{"compound": "Ca3AuN(100) surface", "space_group": "Pm-3m, cubic", "method": "r2SCAN", "specific surface energy [J/m2]": 0.69}